rev-vdW-DF2 predicts that SiCO4 in Cc has an electron band mass of 0.72 mₑ. MACE-MPA-0+D3(BJ) (machine-learned potential) gives a 2D form of ordered AlTe0.5Se0.5 a formation energy from the elements of -0.4 eV atom⁻¹. HSEsol gives KNaLi2Se2 in P4mm a calculated maximum gap around the Fermi energy of 2.993 eV and a calculated electronic gap between occupied and empty levels of 2.993 eV. DFT-PBEsol gives Cu at the Co position (Cu_Co) in spherocobaltite (cobalt(II) carbonate) (site fraction 1/8) (remark: doubtful: the moment doesn't fit the electron count, so bands are partly filled on this k-mesh) a net spin magnetisation per cell of 3.794 μ_B and a highest spin magnetic moment among all atomic sites of 2.562 μ_B. DFT-r2SCAN predicts that the (100) surface of LiSbTe2 in P-421m (14.6 Å thick film) has an E_vac − E_VBM of 5.0 eV. DFT-PBE gives the gold indium gallium antimonide Au3InGa2Sb2 in Pmm2 an electronic density of states near the Fermi level (within about 0.4 eV) of 0.377 states/eV per atom and an alloy formation enthalpy from the Pmm2 parent compounds Au3In3Sb2 and Au3Ga3Sb2 of 0.210 meV per atom. DFT-PBEsol gives a neutral Sb vacancy defect (Vac_Sb) (site 4 of 6) in ordered In0.125Ga0.5Al0.375Sb0.75As0.25 in Pm (supercell size: 32 atoms) a calculated electronic gap between occupied and empty levels of 0.000 eV. Experimentally, AlN (P63mc) has an electron affinity of 1.9 eV. DFT-r2SCAN gives the (10-10) surface of 2H-aluminium nitride (16.2 Å thick film) an E_vac − E_CBM of 2.6 eV.